AgSiBO4 (I-4, no. 82) by r2SCAN => Kurtz–Perry effective second-harmonic generation coefficient dKP 0.57 pm/V, largest second-harmonic generation d coefficient for all-parallel polarisations 0.77 pm/V, Miller's rule coefficient Δ 0.068 pm/V
Lu2(CN2)3 (R-3c), holes by r2SCAN with spin–orbit coupling => Seebeck coefficient α for a doping density of 1e+18/cm³ at 900 K 828 uV/K, Seebeck coefficient α for a doping density of 1e+19/cm³ at 900 K 630 uV/K, Seebeck coefficient α for a doping density of 1e+20/cm³ at 900 K 431 uV/K, Seebeck coefficient α for a doping density of 1e+21/cm³ at 900 K 233 uV/K
MoTeS (R3m, no. 160), T = 300 K by r2SCAN+rVV10 => cutoff frequency for 50% of the phonon heat transport in 100 nm grains 83 cm^-1, cutoff frequency for 90% of the phonon heat transport in 100 nm grains 142 cm^-1
InHg2AgSe4 (Cm, no. 8), electrons in the conduction band by r2SCAN with spin–orbit coupling (remark: The undoped crystal's own electrons and holes change the coefficient by 10 μV/K or more up to 10¹⁸ per cm³ at 300 K, up to 10¹⁹ at 600 K and up to 10¹⁹ at 900 K, and the second set's often at heavier doping and lower temperature too. Those values hang on the gap, and on giving electrons and holes the same relaxation time. r2SCAN usually makes a gap too narrow. HSE06 gives these bands a gap of 0.23 eV) => peak τ-scaled power factor σS²/τ at 300 K 0.96 ×10¹⁰ W/(m K² s), peak τ-scaled power factor σS²/τ at 600 K 2.5 ×10¹⁰ W/(m K² s), peak τ-scaled power factor σS²/τ at 900 K 4.8 ×10¹⁰ W/(m K² s)
Hg3Tl2S4 (C2/c, no. 15), T = 300 K by r2SCAN+rVV10 => cutoff frequency for 50% of the phonon heat transport in 100 nm grains 23 cm^-1, cutoff frequency for 90% of the phonon heat transport in 100 nm grains 130 cm^-1
GaInBaF6 (P3m1, no. 156) by r2SCAN => vibrational frequency with the highest IR intensity 477 cm^-1, highest infrared intensity among the vibrational modes 503 km/mol, total intensity of the IR-active modes 2403 km/mol, highest polar LO phonon frequency 524 cm^-1
ScY3O6 (R-3, no. 148) by r2SCAN => rms atomic displacement of yttrium per Cartesian direction at 298 K 0.063 Å, rms atomic displacement of scandium per Cartesian direction at 298 K 0.065 Å, rms atomic displacement of oxygen per Cartesian direction at 298 K 0.075 Å
Tl2HgSiSe4 (I-42m) by r2SCAN+rVV10 => highest lattice vibrational frequency 415 cm^-1, frequency of the highest longitudinal optical (LO) mode at the Γ point 415 cm^-1
InAlSe2 (I4/mcm), at 600 K by r2SCAN+rVV10 => cutoff frequency for 50% of the phonon heat transport in 100 nm grains 78 cm^-1, cutoff frequency for 90% of the phonon heat transport in 100 nm grains 205 cm^-1
ordered Hg0.5Cd0.5Se (Cm, no. 8), mobile holes (h⁺) by r2SCAN with spin–orbit coupling (remark: The undoped crystal's own electrons and holes change the coefficient by 10 μV/K or more up to 10¹⁹ per cm³ at 300 K, up to 10¹⁹ at 600 K and up to 10²⁰ at 900 K, and the second set's often at heavier doping and lower temperature too. Those values, of which some even have their sign reversed, hang on the gap, and on giving electrons and holes the same relaxation time. r2SCAN usually makes a gap too narrow. HSE06 gives these bands a gap of 0.54 eV) => maximum PF/τ at 300 K with a Seebeck coefficient of at least 100 μV/K in magnitude 6.0 ×10¹⁰ W/(m K² s), maximum PF/τ at 600 K with a Seebeck coefficient of at least 100 μV/K in magnitude 26 ×10¹⁰ W/(m K² s)
AgGeF5 (C2/c, no. 15) by r2SCAN => highest polar LO phonon frequency 696 cm^-1
Ba3Hf2O5S2 (I4/mmm) by r2SCAN => u_rms of S along c at 298 K 0.075 Å, rms displacement of S perpendicular to c at 298 K 0.082 Å